Computed values

The ($\mathrm{Be_{C}}$ + $\mathrm{Be_{C}}$) complex in carbon (space group Fd-3m) (charge 0, spin 1, about C3v symmetry, nucleus: C with 3 C at 1.51 to 1.52 Å and 1 Be at 1.77 Å, with the most spin, mean of 3 alike) was studied in DFT-HSE06, where its A(¹³C) principal value (smallest in magnitude) equals 26.2 MHz, its ¹³C hyperfine principal value A$_{2}$ (intermediate in magnitude) equals 26.9 MHz, its largest-magnitude principal value of the ¹³C hyperfine tensor equals 79.4 MHz and its core spin-polarisation contribution to the ¹³C Fermi contact term equals -20.0 MHz.
In in place of one Mo atom 1.2 Å below the Si-terminated hexagonal MoSi2(10-11) surface (In relaxes off the site) was studied in rev-vdW-DF2 (remark: this method missed its lab check on pure metals), where its substitution energy of In for Mo (In referenced to gas-phase InH$_{3}$ minus 3/2 H$_{2}$, Mo to solid Mo) equals -0.72 eV and its seg. energy (ref. like site at depth 4.6 Å, negative favors this site) equals -3.19 eV.
Within detailed balance with unit sticking on r2SCAN+rVV10//rev-vdW-DF2, Ni(CH2CHCH2)Cp adsorbed on Al-terminated NiAl(100) (remark: the same calculation in rev-vdW-DF2 missed its lab check on binding energies) is found to have a lg(k$_{des}$/s⁻¹) at T = 200 °C of -23.5, a lg(k$_{des}$/s⁻¹) at T = 300 °C of -16.1 and a lg(k$_{des}$/s⁻¹) at T = 400 °C of -11.0.
The ($\mathrm{Sn_{Hf}}$ + $\mathrm{Lu_{Hf}}$) complex in monoclinic hafnia (ground-state structure at each charge state q) was studied in HSEsol (remark: the supercell may bias an open shell's anisotropy; not checked against measurements), where its lowest eigenvalue of the elastic dipole tensor in charge state +1, with the Fermi level at the VBM (positive for lattice expansion) equals 3.3 eV, its intermediate principal value of the elastic dipole tensor (positive = expansive) for charge state +1, Fermi level at the VBM equals 11.7 eV and its P$_{max}$(q = +1, E$_{F}$ = E$_{VBM}$), largest eigenvalue of the elastic dipole tensor (positive = expansion) equals 14.7 eV.
Within ωB97M-V/SMD//B3LYP-D4, the aqueous cleavage of the Si-O bond of Si(OH)2F-OH by water (3 further explicit waters, in pure water, associative path) (remark: this method missed its lab check; the change with temperature is unreliable) is found to have a Gibbs energy of activation at 80 °C taken as the largest increase from the reactants or any preceding minimum of 70.5 kJ/mol, a log10(k$_{Eyring}$/s⁻¹) per bond at 80 °C in pure water of 2.4, a Gibbs energy of activation at 160 °C taken as the largest increase from the reactants or any preceding minimum of 86.7 kJ/mol and a log10(k$_{Eyring}$/s⁻¹) per bond at 160 °C in pure water of 2.5.
Within r2SCAN on HSE06 geometries, $\mathrm{Au_{Al}}$ in α-aluminum oxide (space group R-3c) (charge -1, spin 1/2, about C1 symmetry, nucleus: O with 3 Al at 1.78 to 1.90 Å and 1 Au at 2.42 Å, 2.42 Å from the atom with the most spin) is found to have a quadrupolar coupling constant χ of oxygen-17 of 3.14 MHz and a spin-up minus spin-down electron count in the atom's Voronoi cell of -0.009 electrons.
interstitial O at the coincidence interface of Pnma NiSi(010) with two sheets of graphene (most stable interstitial site, one solute atom per 1.13 nm², matched at 4:21 surface cells, rotated by 12.6°, graphene strained by 2.4% and 1%) was studied in r2SCAN+rVV10 (remark: not checked against measurements; an idealized interface, with no sites tried inside the graphene), where its segregation energy from its most stable form, which pushes one Ni off its site into an interstice, in bulk NiSi (negative if bound) equals -3.52 eV.
the reaction Mo(NH3)(CO)5* → Mo(NH2)(CO)5* + H* on Mo/N-terminated β-Mo2N(001) was studied in optB88-vdW//rev-vdW-DF2 (remark: the same calculation in rev-vdW-DF2 missed its lab check; only an estimate, as no saddle converged), where its transition-state energy relative to the adsorbed reactant equals 2.24 eV.
Within r2SCAN+rVV10, the band of the O-H stretch of weakly hydrogen-bonded OH bonded to Si (the lower in wavenumber of 2 such; 3 modes per cell) at the reacting site before the step O-H* + Hf(OiPr)4 → O-Hf(OiPr)3* + iPrOH on low-cristobalite SiO$_{2}$(101) (single-silanol coverage: 4.9 nm⁻²) (simulation cell of 1.6 nm²) (remark: such values missed their lab check in r2SCAN+rVV10) is found to have an intensity-weighted average harmonic wavenumber of 3696 1/cm and an ω$_{harm}$ (D in place of H) of 2692 1/cm.
Within B3LYP-D4/C-PCM with no outer waters, the aqueous [Hf(C$_{6}$H$_{5}$O$_{3}$)(OH)$_{5}$]²⁻ ion (octahedral, singlet, ligand bound by 1 phenolic O; ligand, in any protonation state: maltolate) is found to have a d(Hf–O_phenolic) of 2.167 angstrom, a minimum Hf–OH bond distance of 2.082 angstrom and a longest Hf–OH bond of 2.124 angstrom.
1T-HfSe$_{2}$ monolayer, free-standing, with adjacent upper-face and lower-face Se vacancies at minimum separation and one Cs atom (relaxed adsorbed position, 46 atoms per periodic cell of the sheet) was studied in HSE06+rVV10 on r2SCAN+rVV10 geometries (remark: the spin state depends on the k-mesh), where its energy of the highest occupied state referenced to the atom-side vacuum level equals -3.99 eV and its LUMO level, with the atom-side vacuum level as zero equals -3.70 eV.
The reaction Si-O + NH3 → Si-NH2 + H-O of one molecule with one Si-O bond in Si$_{44}$O$_{66}$ model of amorphous SiOₓ with x = 1.5 (3 typical bonds, averaged) was studied in r2SCAN on r2SCAN+rVV10 geometries (remark: barely checked against measurements; the glass is a bond-switching model; probably about 0.2 eV too low, to judge by coupled cluster on molecules), where its relative TS energy ΔE$_{TS}$ (w.r.t. the gas-phase reactant and guest-free glass) equals 2.09 eV.